First-principles data

We ran HSE06 hybrid DFT on Cd$_2$ZnSeTe$_2$ (Cmc2$_1$) and found that its theoretical E$_g$ is 1.67 eV.
When a neutral Te vacancy ($\mathrm{V_{Te}}$) (next to 3 Cu and 1 In) in copper indium telluride (CuInTe$_2$) (R3m) (cell size N$_{atoms}$ = 28) is calculated with HSE06 hybrid DFT, the density of states within about 0.4 eV of the Fermi energy is 0.024 states/eV per atom.
When Bi$_2$InS$_4$I (C2/m) is calculated with HSE06 hybrid DFT, the theoretical largest energy gap near the Fermi level is 2.035 eV and the theoretical HOMO-LUMO gap is 2.035 eV.
When V substituting for Ta in TaO2 (I41/a) (1 in 8) is calculated with DFT (PBEsol), the substitution energy E$_{sub}$ is 0.36 eV.
We ran r2SCAN+SOC on Lu2HfIn5 (Cmmm) (remark: doubtful: it includes the strain energy of another functional's geometry) and found that its mixing enthalpy with respect to Cmmm Lu$_3$In$_5$ and Cmmm Hf$_3$In$_5$ is 17.05 meV per atom.
When Sn substituting for Si (10-fold site) in Ce5Si3 (I4/mcm) (1 in 12) is calculated with DFT (PBEsol), the density of states within about 0.4 eV of the Fermi energy is 3.339 states/eV per atom, the spin polarisation near the Fermi level is 37.87 %, the total spin moment m$_s$ of the cell is 15.16 Bohr magnetons and the maximum local spin moment is 0.618 Bohr magnetons.
We ran r2SCAN+SOC on substitutional Sb on the Si site ($\mathrm{Sb_{Si}}$) (5-fold site) in CaCu$_4$Si$_3$ (P4/mmm) (1 in every 12 substituted) (remark: doubtful: it includes the strain energy of another functional's geometry) and found that its substitution energy E$_{sub}$ is 0.01 eV.
We ran RS-DDH on a neutral O vacancy ($\mathrm{V_{O}}$) (site 4 of 8) in Cd$_4$Sn$_5$GeO$_{16}$ (P-1) (cell size N$_{atoms}$ = 52) and found that its theoretical largest energy gap near the Fermi level is 2.704 eV and its theoretical HOMO-LUMO gap is 2.704 eV.
We ran PET-OMAD-S (machine-learned potential) on Ag$_2$SnSe$_2$Te (Cmc2$_1$) and found that its ΔH$_f$ is -0.14 eV/atom.
When Ca6MoO8 (Fm-3m) is calculated with DFT (PBEsol), the a-axis length is 9.400 angstrom.
When an atomically thin sheet of InGa$_3$TeSe$_3$ (Cm) (1-layer-thick film) is calculated with HSE06+D3, the energy of cleavage is 0.18 J m-2.
We ran r2SCAN meta-GGA on the (010) surface of Co2Pt2NiAl (C2/m) (5.5 Å film) and found that its mean nearest-neighbor separation is 2.466 angstrom, its film thickness t from the outermost nuclear positions is 3.730 angstrom and its minimum distance between any two atoms is 2.410 angstrom.
We ran TM on the (100) facet of HfSbTe (Immm) (9.6 Å thick film) and found that its theoretical E$_g$ is 0.00 eV.
When bismuth diselenide (BiSe$_2$) (C2/m) is calculated with HSE06+D3, the mean nearest-neighbor distance d$_{NN}$(Se) is 2.526 angstrom.
We ran HSE06 hybrid DFT on TiNb$_5$Ni$_9$ (Cm) and found that its mean atomic volume is 13.2 A^3/atom.
We ran r2SCAN meta-GGA on Bi substituting for Te in Ag3VTe4 (P-43m) (6.25% Bi) and found that its a-axis length is 6.410 angstrom, its average nearest-neighbor distance at the 4-coordinate dopant site is 2.764 angstrom and its volumetric strain based on volume per atom is 0.059 %.
We ran HSE06 hybrid DFT on RhPd$_8$ (I4/mmm) and found that its ΔH$_f$ is 0.04 eV/atom.
We ran MACE-MPA-0+D3(BJ) (machine-learned potential) on InGaO2 (R-3m) and found that its ΔH$_f$ is -1.59 eV/atom.
When a film with its surfaces parallel to the (0001) planes of RhPd (film thickness ca. 9 Å, {0001} surface in the underlying hexagonal setting, Li substitution at the outermost Pd positions) is calculated with DFT-LDA, the density of states within about 0.2 eV of the Fermi energy is 1.012 states/eV per atom.
When a neutral Al vacancy ($\mathrm{V_{Al}}$) in NiAl$_6$ (R-3) (63-atom simulation cell, Ni-rich chemical potentials) is calculated with MACE-MPA-0 (machine-learned potential), the E$_{form}$ is 0.22 eV.
We ran r2SCAN+SOC on substitutional As on the vanadium site ($\mathrm{As_{V}}$) in VCo$_3$ (Pm-3m) (1 in every 8 substituted) and found that its density of states within about 0.4 eV of the Fermi energy is 0.817 states/eV per atom.
When substitutional Na on the Mg site ($\mathrm{Na_{Mg}}$) in rocksalt magnesium oxide (1 in every 16 substituted) is calculated with DFT-LDA, the substitution energy E$_{sub}$ is 4.77 eV.
We ran HSE06 hybrid DFT on a neutral Ru self-interstitial ($\mathrm{Ru_{i}}$) in YRuSi (P4/nmm) (24-site supercell, all Δμ = 0 relative to the elemental phases) (remark: doubtful: it includes the strain energy of another functional's geometry) and found that its E$_{form}$ is 1.13 eV.
When the (100) facet of Fe$_3$Pt$_4$Ni$_2$ (C2/m) (7.8 Å thick film) is calculated with DFT (PBEsol) (remark: doubtful: the result may have an error that comes from the set-up or the analysis), the maximum local spin moment is 3.070 Bohr magnetons.
When a neutral Bi-on-Sc antisite defect ($\mathrm{Bi_{Sc}}$) (next to 1 As, 2 Bi and 3 Sb) in Sc$_4$AsSb$_2$Bi (P2/m) (cell size N$_{atoms}$ = 32) is calculated with DFT (PBEsol), the density of states within about 0.4 eV of the Fermi energy is 0.235 states/eV per atom.
We ran DFT (PBEsol) on the (110) facet of platinum (Pt) (I4/mmm) (16.6 Å thick film) and found that its γ$_{surf}$ is 1.74 J m-2. As measured, Pt (Fm-3m) has a mean surface energy of 2.28 J/m² (at the melting point).
When the (110) facet of Nb$_2$Co$_2$GaSb (I-42d) (6.1 Å thick film) is calculated with r2SCAN+rVV10, the work function Φ is 4.25 eV.
When a neutral Ti vacancy ($\mathrm{V_{Ti}}$) in Mg$_2$TiGa (P4/mmm) (cell size N$_{atoms}$ = 32) is calculated with r2SCAN meta-GGA, the density of states within about 0.4 eV of the Fermi energy is 0.538 states/eV per atom.
When a neutral Fe vacancy ($\mathrm{V_{Fe}}$) in iron tetrachloride (FeCl$_4$) (Cmmm) (40-atom simulation cell, Fe-rich chemical potentials) is calculated with SCAN+rVV10 (remark: doubtful: it includes the strain energy of another functional's geometry), the E$_{form}$ is 4.01 eV.
When MgCuP (P6$_3$mc) is calculated with DFT (PBEsol), the mean atomic volume is 14.7 A^3/atom.
When the (110) facet of MnFe$_2$Ni$_3$ (C2/m) (9.3 Å thick film) is calculated with DFT (PBEsol) (remark: doubtful: the cells may be in different spin or electronic states, so their differences needn't come from the stated change), the γ$_{surf}$ is 2.86 J m-2.
When the (010) facet of Ti$_2$TaRu$_3$ (Cmmm) (13.0 Å thick film) is calculated with vdW-DF3-opt1, the work function Φ is 4.71 eV.